First-principles data

1. trigonal Al1 B2 P3 in P3m1: PBEsol (remark: doubtful: it relaxed to a cell whose proportions differ from the given one's by over 8%) electronic DOS in a window of about ±0.4 eV centered on the Fermi energy 0.095 states/eV per atom